Relaxed structures from a DFT study of one NH3 molecule in amorphous SiOₓ with x = 1.75 (modelled as Si40O70)

They can include metastable forms, forms that only their symmetry keeps from distorting, and reference structures, such as a clean host or a free molecule. Many lattices were held, and may come from another functional. Learned potentials proposed many of the starting structures, and made any amorphous part.

A cell of the film with one added NH3 (3 H, 1 N, 70 O and 40 Si atoms), relaxed in r2SCAN+rVV10:
114
Lattice="11.761 0.0238 -0.1017 0.0239 11.9247 -0.0263 -0.1014 -0.0263 11.8076" pbc="T T T"
Si 7.575 3.275 0.243
Si 3.422 4.842 0.196
Si 5.579 5.655 0.443
O 6.5 4.361 0.729
Si 1.768 10.793 0.751
O 10.633 0.599 0.946
O 9.745 7.189 0.933
Si 0.482 0.838 0.992
O 11.108 3.814 1.09
Si 9.722 11.197 1.169
O 7.923 2.276 1.44
O 1.466 7.46 1.451
O 2.7 5.153 1.624
O 5.616 6.591 1.767
O 10.595 10.089 1.921
O 8.383 11.653 1.961
Si 1.561 6.078 2.328
O 0.955 1.542 2.364
Si 11.45 4.713 2.43
Si 9.54 7.027 2.538
Si 7.905 1.153 2.593
O 10.141 5.556 2.923
O 7.968 7.056 2.902
Si 2.219 10.111 2.947
O 6.388 1.039 3.169
Si 6.43 6.664 3.156
O 3.485 9.092 3.171
O 10.287 8.176 3.369
Si 10.945 9.727 3.533
O 0.837 9.576 3.64
O 0.137 3.66 3.716
O 2.637 11.487 3.696
O 8.959 1.541 3.769
Si 0.474 2.066 3.818
O 2.008 6.474 3.839
O 6.367 5.206 3.87
O 5.707 7.816 4.037
O 10.493 11.29 4.052
Si 10.335 0.94 4.423
Si 4.436 8.73 4.435
Si 5.886 1.287 4.689
O 1.768 1.816 4.786
O 4.29 1.119 4.941
Si 2.765 0.549 4.975
O 6.366 2.784 5.073
Si 5.899 4.326 5.133
O 4.944 10.089 5.143
O 4.275 4.312 5.251
Si 2.378 6.764 5.385
N 10.732 9.302 5.412
O 3.516 7.924 5.498
O 6.612 0.141 5.602
H 11.179 8.4 5.587
H 9.74 9.185 5.633
O 10.237 1.214 6.042
H 11.097 10.015 6.053
O 1.046 7.283 6.19
Si 5.77 10.882 6.274
O 2.349 11.652 6.292
Si 3.299 4.933 6.409
O 6.526 5.035 6.458
O 2.108 3.985 6.924
O 6.654 9.813 7.078
Si 11.173 1.148 7.362
O 0.81 1.918 7.369
O 4.809 11.595 7.351
O -0.012 11.492 7.509
O 1.585 9.447 7.554
Si 1.568 11.06 7.587
O 4.237 5.077 7.745
Si 0.991 7.956 7.667
O 3.49 1.92 7.846
Si 2.074 2.729 7.923
Si 5.839 5.279 7.901
O 11.195 7.992 7.994
O 8.599 8.599 8.083
Si 4.728 0.969 8.319
O 6.1 1.8 8.273
O 6.002 6.787 8.422
Si 7.33 9.535 8.506
O 8.55 2.625 8.657
O 1.835 7.063 8.701
Si 9.997 8.563 8.896
O 6.479 4.281 8.991
O 2.183 11.515 9.016
Si 9.958 1.996 9.183
Si 7.027 2.769 9.172
O 7.899 10.906 9.172
O 10.362 10.076 9.36
O 1.797 3.083 9.474
O 6.356 8.92 9.649
O 4.529 0.399 9.824
Si 5.571 7.516 9.808
O 3.978 7.787 9.991
Si 9.259 11.06 10.048
O 9.678 0.67 10.075
O 10.656 3.081 10.175
Si 2.49 7.135 10.195
O 9.689 7.654 10.18
Si 3.001 0.182 10.328
Si 2.148 2.256 10.839
O 6.937 2.421 10.756
O 2.62 5.614 10.762
O 10.909 5.533 11.012
O 6.036 6.569 11.036
Si 10.362 4.073 11.422
Si 10.562 7.074 11.409
O 0.776 1.87 11.624
O 8.763 4.105 11.609
O 9.093 10.579 11.568
O 2.968 11.114 11.588
O 3.124 3.222 11.72
Si 0.919 7.98 11.761
O 0.834 9.604 11.761

A cell of the film with one added NH3 (3 H, 1 N, 70 O and 40 Si atoms), relaxed in r2SCAN+rVV10:
114
Lattice="11.761 0.0238 -0.1017 0.0239 11.9247 -0.0263 -0.1014 -0.0263 11.8076" pbc="T T T"
N 5.532 8.894 -0.006
Si 3.408 4.804 0.171
Si 7.563 3.217 0.278
H 6.463 9.228 0.255
Si 5.576 5.554 0.507
Si 1.79 10.798 0.691
O 10.58 0.604 0.8
O 6.408 4.197 0.799
H 5.127 8.45 0.821
Si 0.44 0.823 0.913
O 9.823 7.317 1.038
Si 9.625 11.241 0.994
O 11.025 3.836 1.134
O 1.457 7.388 1.432
O 8.014 2.253 1.479
O 2.664 5.072 1.598
O 10.543 10.147 1.746
O 5.651 6.452 1.874
O 8.313 11.614 1.869
O 0.858 1.448 2.337
Si 1.567 6.017 2.333
Si 11.426 4.69 2.487
Si 7.909 1.102 2.598
Si 9.586 7.11 2.636
O 8.003 7.131 2.938
Si 2.27 10.142 2.875
O 10.202 5.649 3.015
O 3.525 9.106 3.079
O 6.397 1.092 3.188
Si 6.488 6.662 3.243
Si 10.982 9.766 3.265
O 10.289 8.311 3.506
O 0.838 9.584 3.468
O 0.006 3.545 3.728
O 2.66 11.473 3.699
O 9.005 1.308 3.776
Si 0.427 1.967 3.811
O 2.057 6.44 3.821
O 5.717 7.857 4.021
O 6.527 5.272 4.069
O 10.515 11.013 4.224
Si 4.437 8.768 4.393
Si 10.36 0.731 4.483
Si 5.896 1.338 4.717
O 1.768 1.798 4.723
O 4.292 1.153 4.945
Si 2.776 0.55 4.974
O 6.397 2.818 5.146
O 4.917 10.155 5.065
O 4.364 4.403 5.341
Si 5.988 4.378 5.301
Si 2.379 6.792 5.372
O 3.481 7.995 5.437
O 6.618 0.165 5.591
O 10.236 1.107 6.064
O 1.026 7.285 6.133
Si 5.774 10.885 6.223
O 2.329 11.662 6.285
Si 3.353 5.029 6.467
O 6.563 5.044 6.669
O 2.18 4.029 6.926
O 6.643 9.751 6.94
O 0.793 2.013 7.258
O 4.841 11.586 7.338
Si 11.193 1.201 7.377
O 1.512 9.442 7.517
Si 0.925 7.944 7.608
Si 1.554 11.045 7.585
O 0.024 11.583 7.652
O 3.485 1.901 7.827
O 4.234 5.222 7.826
Si 2.082 2.746 7.874
O 11.148 7.935 7.982
Si 5.834 5.372 8.097
O 8.571 8.534 8.062
Si 4.745 0.968 8.296
O 6.109 1.812 8.27
Si 7.317 9.512 8.377
O 8.523 2.717 8.655
O 6.042 6.83 8.688
O 1.793 7.061 8.655
Si 9.963 8.537 8.87
O 7.903 10.935 8.949
O 2.263 11.442 8.992
Si 9.933 2.072 9.16
Si 7.003 2.778 9.21
O 6.364 4.257 9.151
O 10.338 10.062 9.304
O 1.764 3.049 9.43
O 6.346 9.028 9.56
O 4.554 0.419 9.815
Si 9.215 11.082 9.882
O 9.654 0.683 9.958
O 3.938 7.738 10.001
Si 2.468 7.079 10.139
Si 5.583 7.664 10.097
O 10.589 3.105 10.235
O 9.661 7.713 10.228
Si 3.021 0.178 10.287
O 2.595 5.561 10.734
Si 2.136 2.242 10.796
O 6.995 2.332 10.782
O 10.825 5.57 11.072
O 6.072 6.462 11.137
Si 10.547 7.129 11.445
O 8.949 10.63 11.418
Si 10.282 4.109 11.469
O 0.767 1.894 11.604
H 4.872 9.697 11.581
O 3.022 11.114 11.564
O 3.136 3.183 11.67
O 8.682 4.152 11.658
Si 0.939 7.928 11.732
O 0.898 9.561 11.749

A cell of the film with one added NH3 (3 H, 1 N, 70 O and 40 Si atoms), relaxed in r2SCAN+rVV10:
114
Lattice="11.761 0.0238 -0.1017 0.0239 11.9247 -0.0263 -0.1014 -0.0263 11.8076" pbc="T T T"
O 0.945 9.618 -0.022
Si 3.396 4.837 0.129
Si 7.545 3.284 0.321
Si 5.529 5.668 0.501
O 6.398 4.322 0.725
Si 1.762 10.824 0.718
O 10.593 0.673 0.766
Si 0.457 0.881 0.909
O 9.863 7.325 1.016
Si 9.67 11.287 0.969
O 11.017 3.841 1.173
O 2.612 5.052 1.543
O 1.458 7.406 1.464
O 7.919 2.368 1.59
O 10.573 10.234 1.791
O 8.327 11.686 1.77
O 5.589 6.527 1.871
O 0.847 1.528 2.332
Si 1.573 6.016 2.334
Si 11.416 4.714 2.513
Si 7.872 1.099 2.588
Si 9.57 7.144 2.605
O 7.987 7.173 2.875
Si 2.239 10.131 2.894
O 10.178 5.678 3.026
O 3.484 9.101 3.123
O 6.372 0.952 3.179
Si 6.465 6.719 3.211
Si 10.971 9.789 3.298
O 10.256 8.339 3.496
O 0.816 9.573 3.516
O 11.712 3.59 3.673
O 2.602 11.482 3.694
O 8.979 1.301 3.771
Si 0.412 1.99 3.818
O 2.104 6.392 3.815
O 6.525 5.33 4.003
O 5.739 7.913 4.03
H 8.741 3.692 4.308
O 10.497 11.02 4.283
Si 4.42 8.756 4.411
Si 10.343 0.739 4.488
Si 5.877 1.224 4.71
O 1.752 1.805 4.726
O 4.274 1.09 4.948
Si 2.747 0.542 4.973
O 6.421 2.666 5.117
O 4.854 10.132 5.13
N 8.414 4.109 5.18
Si 6.36 4.302 5.267
H 8.901 4.999 5.29
O 4.653 4.358 5.358
Si 2.458 6.697 5.373
O 3.505 7.942 5.459
O 6.606 0.063 5.607
H 8.716 3.488 5.934
O 10.216 1.177 6.062
O 1.096 7.158 6.155
Si 5.734 10.832 6.28
O 2.302 11.673 6.292
Si 3.531 4.921 6.363
O 6.7 4.974 6.737
O 2.307 3.952 6.793
O 6.541 9.689 7.062
O 0.777 2.073 7.238
Si 11.19 1.25 7.373
O 1.421 9.447 7.423
O 4.825 11.586 7.372
Si 0.901 7.928 7.562
Si 1.523 11.043 7.576
O 0.011 11.635 7.655
Si 2.108 2.756 7.832
O 4.271 5.146 7.816
O 3.481 1.87 7.853
O 11.092 7.9 7.86
Si 5.862 5.271 8.07
O 8.498 8.487 8.121
Si 4.742 0.959 8.333
O 6.107 1.809 8.332
Si 7.262 9.478 8.482
O 6.072 6.778 8.573
O 8.512 2.729 8.672
O 1.751 7.155 8.702
Si 9.953 8.501 8.818
O 7.865 10.892 9.028
O 2.248 11.381 8.992
Si 9.927 2.077 9.17
O 6.362 4.253 9.232
O 10.33 10.037 9.204
Si 7.002 2.767 9.274
O 1.769 3.091 9.382
O 6.309 8.974 9.7
O 4.538 0.401 9.843
O 9.654 0.658 9.905
Si 5.559 7.554 9.895
Si 9.243 11.047 9.864
O 3.955 7.794 9.984
Si 2.464 7.15 10.159
O 9.735 7.678 10.189
Si 2.995 0.161 10.281
O 10.565 3.085 10.276
Si 2.155 2.269 10.743
O 2.595 5.615 10.699
O 7.029 2.337 10.846
O 10.866 5.55 11.086
O 6.004 6.664 11.172
Si 10.595 7.118 11.431
O 9.09 10.589 11.403
Si 10.29 4.108 11.501
O 0.806 1.948 11.601
O 3.18 3.22 11.587
O 2.966 11.143 11.578
O 8.693 4.182 11.702
Si 0.954 7.964 11.769

A cell of the film with one added NH3 (3 H, 1 N, 70 O and 40 Si atoms), relaxed in r2SCAN+rVV10:
114
Lattice="11.761 0.0238 -0.1017 0.0239 11.9247 -0.0263 -0.1014 -0.0263 11.8076" pbc="T T T"
O 8.79 4.182 -0.053
Si 1.03 8.012 0.058
O 0.95 9.64 0.056
Si 3.403 4.876 0.218
Si 7.522 3.273 0.359
Si 5.554 5.7 0.47
O 6.392 4.341 0.738
Si 1.773 10.837 0.806
O 10.602 0.686 0.876
Si 0.465 0.887 1.013
O 9.805 7.361 1.128
Si 9.686 11.295 1.077
O 11.034 3.879 1.244
O 7.881 2.346 1.621
O 1.45 7.436 1.555
O 2.681 5.128 1.659
O 5.699 6.63 1.792
O 10.598 10.24 1.882
O 8.337 11.681 1.867
O 0.867 1.523 2.437
Si 1.593 6.053 2.435
Si 11.442 4.738 2.595
Si 7.869 1.109 2.658
Si 9.57 7.156 2.731
Si 2.244 10.144 2.985
O 10.223 5.71 3.109
O 7.994 7.137 3.053
O 6.362 0.93 3.23
Si 6.45 6.685 3.217
O 3.498 9.118 3.191
Si 10.979 9.812 3.4
O 10.247 8.37 3.603
O 0.825 9.586 3.617
O 8.964 1.315 3.846
O -0.003 3.594 3.846
O 2.614 11.489 3.793
Si 0.412 2.012 3.91
O 6.407 5.204 3.876
O 2.098 6.454 3.921
O 5.665 7.793 4.101
O 10.505 11.054 4.365
Si 4.427 8.759 4.479
Si 10.329 0.778 4.569
Si 5.864 1.263 4.741
O 1.744 1.82 4.832
O 4.268 1.122 5.018
O 6.371 2.767 5.025
Si 2.741 0.56 5.066
Si 5.924 4.315 5.137
O 4.963 10.128 5.147
O 4.306 4.342 5.258
Si 2.421 6.787 5.482
O 3.468 8.037 5.559
O 6.6 0.16 5.695
O 10.222 1.195 6.147
O 1.043 7.251 6.23
Si 5.755 10.882 6.33
O 6.618 4.959 6.445
O 2.298 11.681 6.381
Si 3.459 5.006 6.504
O 2.244 4.084 7.033
O 6.6 9.781 7.128
O 0.786 2.101 7.34
O 4.784 11.584 7.408
Si 11.192 1.279 7.453
H 8.441 6.448 7.594
O 1.419 9.476 7.579
O 4.472 5.126 7.747
Si 0.869 7.967 7.666
Si 1.52 11.077 7.679
O 0.007 11.662 7.742
O 3.482 1.911 7.912
Si 2.102 2.793 7.959
H 8.676 4.845 7.961
Si 6.142 5.341 7.975
O 11.059 7.947 7.97
N 8.152 5.685 8.206
O 8.488 8.551 8.239
Si 4.726 0.96 8.378
O 6.13 1.744 8.359
O 5.948 6.896 8.461
Si 7.238 9.543 8.58
O 8.515 2.741 8.753
O 1.7 7.134 8.779
Si 9.947 8.577 8.937
O 2.235 11.442 9.091
O 6.325 4.213 9.168
H 8.404 5.952 9.161
O 7.846 10.934 9.17
Si 9.935 2.101 9.256
Si 6.976 2.751 9.298
O 10.329 10.106 9.306
O 1.775 3.083 9.515
O 6.235 9.007 9.739
Si 5.486 7.568 9.846
O 4.538 0.412 9.894
O 9.646 0.707 10.032
Si 9.234 11.099 9.984
O 3.893 7.811 10.053
Si 2.412 7.151 10.24
O 10.589 3.134 10.334
O 9.707 7.738 10.298
Si 3.009 0.184 10.383
O 2.549 5.623 10.797
Si 2.169 2.281 10.878
O 6.984 2.346 10.878
O 6.002 6.612 11.058
O 10.798 5.599 11.166
O 9.105 10.603 11.509
Si 10.289 4.128 11.58
Si 10.555 7.162 11.553
O 0.806 1.96 11.71
O 3.174 3.25 11.723
O 2.983 11.148 11.669

A cell of the film with one added NH3 (3 H, 1 N, 70 O and 40 Si atoms), relaxed in r2SCAN+rVV10:
114
Lattice="11.761 0.0238 -0.1017 0.0239 11.9247 -0.0263 -0.1014 -0.0263 11.8076" pbc="T T T"
Si 1.249 7.913 0.005
Si 3.303 4.714 0.196
Si 7.553 3.202 0.258
Si 5.386 5.508 0.645
O 6.443 4.278 0.673
Si 1.818 10.768 0.7
O 10.587 0.574 0.833
Si 0.446 0.783 0.892
O 11.096 3.953 1.014
O 9.904 7.324 0.971
Si 9.65 11.198 0.992
O 7.956 2.27 1.499
O 1.65 7.417 1.534
O 2.481 4.945 1.585
O 10.564 10.1 1.736
O 8.327 11.592 1.823
O 5.507 6.262 2.074
O 0.881 1.489 2.274
Si 11.399 4.722 2.446
Si 1.566 6.017 2.387
Si 7.908 1.061 2.568
Si 9.57 7.104 2.559
O 7.967 7.127 2.767
O 10.123 5.621 2.949
Si 2.291 10.099 2.883
O 6.4 0.966 3.152
O 3.54 9.08 3.153
Si 6.507 6.633 3.276
Si 10.995 9.725 3.256
O 10.274 8.273 3.476
O 0.848 9.543 3.476
O 11.718 3.557 3.551
O 9.009 1.274 3.741
O 2.649 11.469 3.662
Si 0.427 1.967 3.754
O 2.107 6.348 3.873
O 5.792 7.852 4.067
O 6.697 5.286 4.158
O 10.522 10.982 4.199
Si 10.365 0.7 4.449
Si 4.481 8.727 4.433
Si 5.917 1.256 4.674
O 1.772 1.807 4.669
Si 2.789 0.562 4.918
O 4.311 1.143 4.896
O 6.46 2.74 5.025
O 4.94 10.107 5.132
Si 6.067 4.286 5.254
O 4.44 4.354 5.266
Si 2.447 6.726 5.412
O 3.558 7.91 5.474
O 6.629 0.116 5.599
O 10.229 1.051 6.038
O 1.1 7.212 6.184
O 2.39 11.693 6.244
Si 5.795 10.851 6.276
Si 3.394 4.907 6.403
O 6.626 4.797 6.688
O 2.174 3.94 6.805
O 6.656 9.744 7.054
O 0.751 1.986 7.238
Si 11.189 1.114 7.349
O 1.687 9.43 7.42
O 4.855 11.587 7.357
Si 1.641 11.03 7.525
Si 0.981 7.993 7.596
O 0.095 11.521 7.551
O 3.469 1.879 7.796
Si 2.059 2.709 7.824
O 4.244 4.972 7.799
O 11.167 8.22 7.809
Si 5.83 5.189 8.038
O 6.088 1.851 8.247
Si 4.736 0.979 8.294
O 8.572 8.606 8.3
O 6.007 6.704 8.475
Si 7.252 9.55 8.538
O 8.517 2.739 8.615
O 1.681 7.124 8.769
Si 10.092 8.801 8.838
O 2.302 11.414 8.955
Si 9.923 2.08 9.132
O 10.294 10.375 9.149
O 7.755 11.002 9.098
Si 7.014 2.747 9.219
O 6.399 4.253 9.235
O 1.744 3.038 9.376
H 8.274 7.026 9.598
O 6.252 8.969 9.66
O 4.556 0.46 9.819
O 4.035 7.71 9.772
Si 5.707 7.434 9.928
Si 9.134 11.206 9.918
O 9.506 0.819 10.067
O 10.632 3.167 10.118
Si 2.593 7.094 10.138
Si 3.027 0.153 10.271
O 10.141 8.053 10.257
N 7.632 6.871 10.37
H 7.652 5.876 10.597
Si 2.072 2.185 10.729
O 2.651 5.551 10.724
O 6.995 2.282 10.78
O 10.684 5.633 10.877
H 7.996 7.37 11.183
Si 10.298 4.15 11.364
O 5.508 6.654 11.376
Si 10.756 7.154 11.441
O 9.017 10.589 11.402
O 0.69 1.8 11.503
O 8.702 4.088 11.602
O 3.013 11.119 11.557
O 3.03 3.111 11.656
O 0.935 9.511 11.772
